{"compound": "Si2N2O (disilicon dinitride oxide)", "space_group": "Cmc21", "system": "uniaxial strain ∥ [001]: +1%, transverse dimensions constant", "method": "HSE06@PBE", "theoretical lowest direct bandgap [eV]": 6.305}
{"compound": "2H-carborundum", "system": "uniaxial [1-100] strain of -1%", "method": "GW (G0W0 from LDA)", "theoretical lowest direct bandgap [eV]": 4.975, "expt.": "unstrained SiC (3C, F-43m): smallest direct gap = 6.0 eV (298 K)"}